Computed values

TiNi2Cu (P4/mmm), (110) surface, 10.7 Å film by vdW-DF3-opt1 => N(E) within ~0.2 eV of EF 0.470 states/eV per atom
(100)-oriented Ca3PdZn8 surface (C2/m), 8.7 Å film by r2SCAN meta-GGA => N(E) within ~0.2 eV of EF 0.476 states/eV per atom
Zr2SSeTe2 (Pm), 2D slab, 2 layers by r2SCAN+D3(BJ) => N(E) within ~0.2 eV of EF 0.113 states/eV per atom
(001)-oriented IrNi surface (I41/amd), 9.3 Å film by DFT-LDA => N(E) within ~0.2 eV of EF 1.601 states/eV per atom
ScVO3 (R-3), (10-11) surface, 8.5 Å film by AM05 => N(E) within ~0.2 eV of EF 0.502 states/eV per atom, spin polarisation in the vicinity of the Fermi level 100 %, largest atomic spin magnetic moment 1.875 Bohr magnetons
(100)-oriented Au2Cu2Sn surface (P4/mbm), 3.5 Å film by DFT-LDA (remark: doubtful) => N(E) within ~0.2 eV of EF 0.284 states/eV per atom
(0001)-oriented TiMo4 surface (R-3m), 13.6 Å film by MGGAC => N(E) within ~0.2 eV of EF 0.626 states/eV per atom
(100)-oriented Fe13Si2 surface (C2/m), 11.3 Å film by GGA-PBEsol => N(E) within ~0.2 eV of EF 0.910 states/eV per atom, spin polarisation in the vicinity of the Fermi level 10.74 %, largest atomic spin magnetic moment 2.504 Bohr magnetons
Mg3La4Y (P4/mmm), (110) surface, 5.4 Å film by HSEsol (remark: doubtful) => N(E) within ~0.2 eV of EF 0.992 states/eV per atom
Ti2RuSi2, (100) thin film, about 9 Å thick (on the ordered crystal's own axes) by MS1 => N(E) within ~0.2 eV of EF 0.642 states/eV per atom
Ti2Cu3Al (P63/mmc), (10-10) surface, 8.5 Å film by r2SCAN+D3(BJ) => N(E) within ~0.2 eV of EF 0.621 states/eV per atom, spin polarisation in the vicinity of the Fermi level 14.95 %, largest atomic spin magnetic moment 1.224 Bohr magnetons
La6GaSn2, (10-10) thin film, about 7 Å thick (on the ordered crystal's own axes) by HSEsol => N(E) within ~0.2 eV of EF 0.973 states/eV per atom
Mn2Te3 (P63/mcm), (10-11) surface, 8.1 Å film by HLE17 => N(E) within ~0.2 eV of EF 0.614 states/eV per atom, spin polarisation in the vicinity of the Fermi level 21.89 %, largest atomic spin magnetic moment 4.121 Bohr magnetons
(101)-oriented Ba5Ca surface (P4/mmm), 13.7 Å film by HSE06 hybrid DFT => N(E) within ~0.2 eV of EF 1.241 states/eV per atom
YFeGe2 (R-3m), (11-20) surface, 4.0 Å film by GGA-PBEsol (remark: not the ground state) => N(E) within ~0.2 eV of EF 1.049 states/eV per atom, spin polarisation in the vicinity of the Fermi level -49.20 %, largest atomic spin magnetic moment 2.322 Bohr magnetons
LaScSe2, (11-20) film, about 12 Å thick (on the ordered crystal's own axes), with Sm for the outermost La by GGA-PBEsol => N(E) within ~0.2 eV of EF 1.405 states/eV per atom, spin polarisation in the vicinity of the Fermi level 65.29 %, largest atomic spin magnetic moment 5.766 Bohr magnetons
TaNb3C2N2 (P-6m2) by r2SCAN+SOC => N(E) within ~0.2 eV of EF 0.390 states/eV per atom
(11-20)-oriented MgLaPdAg surface (R3m), 9.3 Å film by optB88-vdW => N(E) within ~0.2 eV of EF 0.632 states/eV per atom
(110)-oriented V3W surface (Fm-3m), 4.3 Å film by GGA-PBEsol => N(E) within ~0.2 eV of EF 1.556 states/eV per atom
(101)-oriented W3RuIr2 surface (P4/mmm), 10.7 Å film by DFT-LDA => N(E) within ~0.2 eV of EF 0.863 states/eV per atom
TiPdIn, (10-10) thin film, about 8 Å thick, with Mg for the outermost In by GGA-PBEsol => N(E) within ~0.2 eV of EF 0.983 states/eV per atom
(001)-oriented PtCu3Zn surface (C2/m), 16.5 Å film by vdW-DF-C09 => N(E) within ~0.2 eV of EF 0.340 states/eV per atom
(110)-oriented Cr2FeAl surface (F-43m), 6.0 Å film by optB86b-vdW (remark: doubtful) => N(E) within ~0.2 eV of EF 0.983 states/eV per atom, spin polarisation in the vicinity of the Fermi level -11.53 %, largest atomic spin magnetic moment 2.578 Bohr magnetons
(001)-oriented Pt5P2 surface (C2/c), 7.3 Å film by r2SCAN meta-GGA => N(E) within ~0.2 eV of EF 0.515 states/eV per atom
TaZn8 (I4/mmm), (100) surface, 4.1 Å film by r2SCAN meta-GGA => N(E) within ~0.2 eV of EF 0.569 states/eV per atom
TaMoFe4, (10-10) thin film, about 8 Å thick, with Mn for the outermost Fe by GGA-PBEsol => N(E) within ~0.2 eV of EF 1.299 states/eV per atom, spin polarisation in the vicinity of the Fermi level -3.41 %, largest atomic spin magnetic moment 3.169 Bohr magnetons
(11-20)-oriented Ni3CuAl3 surface (R3m), 5.3 Å film by GGA-PBEsol => N(E) within ~0.2 eV of EF 1.026 states/eV per atom, spin polarisation in the vicinity of the Fermi level -38.75 %, largest atomic spin magnetic moment 0.653 Bohr magnetons
Sc4InC2S (P-6m2) by r2SCAN meta-GGA => N(E) within ~0.2 eV of EF 0.260 states/eV per atom
TaW2S4Se2 (Cm) by DFT-LDA => N(E) within ~0.2 eV of EF 0.336 states/eV per atom
MgAg5Ga6 (C2/m), (010) surface, 13.2 Å film by HISS => N(E) within ~0.2 eV of EF 0.297 states/eV per atom
Ti3TaRu4 (P4/mmm), (110) surface, 8.7 Å film by r2SCAN meta-GGA => N(E) within ~0.2 eV of EF 0.647 states/eV per atom
(11-20)-oriented Ta2NbCN2 surface (P3m1), 4.4 Å film by optB88-vdW => N(E) within ~0.2 eV of EF 0.886 states/eV per atom